Calculated properties

* GaN (0001) face bearing H2O on one in four first-layer Ga atoms and OH on all the others, once it has adsorbed 5.7 HF/nm², 1.05 nm² cell: r²SCAN+rVV10 (remark: a rebuilt layer, which a real surface needn't reach; from a provisional projection; the polar slab has an unscreened field; the starting surface has a lower form) average F–Ga ICOBI of added F atoms coordinated to 1 Ga 0.55